{"compound": "Sn₆H₁₆O₄P₂", "space_group": "P-1, no. 2", "method": "r2SCAN+D3(BJ)", "orientationally averaged effective hole mass (harmonic average) [m₀]": 1.391}
{"compound": "Sc₂Ru₃Co", "space_group": "R-3m, no. 166", "system": "-1% uniaxial strain parallel to [0001]", "method": "GGA-PBEsol", "net magnetization [μ_B/atom]": 0.1}
{"compound": "PbHfS₃", "space_group": "R3c, no. 161", "system": "(0001)-plane biaxial strain: -1.6%", "method": "GLLB-SC", "electron effective mass m* [m₀]": 0.45}
{"compound": "36H-SiC", "space_group": "P3m1, no. 156", "system": "uniaxial strain ∥ [0001]: +4.5%, transverse dimensions constant", "method": "HSE", "calculated energy band gap [eV]": 2.6, "experimental value": "unstrained SiC (4H, P63mc): band gap = 3.3 eV (indirect)"}
{"compound": "Ir7Pd2", "space_group": "P-62m", "method": "PET-OMat-S (machine-learned potential)", "min. optical phonon freq. at Γ (imag. as negative) [cm⁻¹]": 70.12}
{"compound": "VMn3", "space_group": "Pm-3m", "method": "MACE-MPA-0 (machine-learned potential)", "formation enthalpy [eV/atom]": 0.0}
{"compound": "KGaGeO₄", "space_group": "I-4, no. 82", "system": "uniaxial strain ∥ [110]: -3%, transverse dimensions constant", "method": "CHGNet 0.3.0 (machine-learned potential)", "strain-induced change in total energy [meV atom⁻¹]": 3.381, "tension-positive uniaxial stress [GPa]": -2.088}
{"compound": "PbMoF₆", "space_group": "P312, no. 149", "system": "-1.5% uniaxial strain parallel to [0001]", "method": "r²SCAN", "cell volume per atom [Å3/atom]": 17}
{"compound": "K2ZrTaS6", "space_group": "Fm-3m", "method": "GGA-PBEsol", "calculated energy band gap [eV]": 0.0}
{"compound": "Mg₂PbZnS₄", "space_group": "Pm, no. 6", "method": "GGA-PBEsol", "cell volume per atom [Å3/atom]": 23}
{"compound": "La₂Au₂Cu", "space_group": "C2/m, no. 12", "method": "HSE", "near-Fermi-level density of states (DOS, window half-width ≈ 0.2 eV) [states/eV per atom]": 0.603}
{"compound": "PbHg2Te3", "space_group": "P-3m1", "method": "HSE", "near-Fermi-level density of states (DOS, window half-width ≈ 0.2 eV) [states/eV per atom]": 0.223}